First-principles data

formula  symmetry  system  functional  remark  calculated bandgap energy [eV]
In5AlP6  #6  -  HSE  -  1.75
Na2ThAs2  #164  keeping the Na2ThP2 lattice  HSE  -  1.75
Ba2CuO3  #71  uniaxial [010] strain of -2.4%  GGA-PBEsol  -  0.00
BaAu  #221  -  N12-SX  -  0.00
ordered BeHg0.5Zn0.5Te0.5Se1.5  #8  biaxial ε∥ = -1.6%, (001) plane  GGA-PBEsol  -  0.59
CsInSe3  #9  keeping the CsAlSe3 lattice  HSE  -  2.61
HfPd7  #225  P = 6 GPa  HSE  -  0.00
MnPd7  #166  -  GGA-PBEsol  -  0.00
AuCuNiSn  Ama2  -  v2-sregTM  -  0.00
BaBiPO6  P312  -  HSE  -  3.11
YMn2Co2  #139  biaxial ε∥ = +1%, (110) plane  r²SCAN  doubtful  0.00
Cu2MnSiS3Se  #8  -  GW (G₀W₀@r2SCAN)  -  2.12
ScAg2InS4  #10  -  LDA  -  0.74
Sn3Ge3Se5Te  #99  biaxial ε∥ = -1.6%, (001) plane  HSE  -  0.29
HfZr5C6  P6/mmm  -  HISS+SOC  -  0.00
YScInN3  #44  uniaxial [001] strain of -0.75%  HSE  -  2.29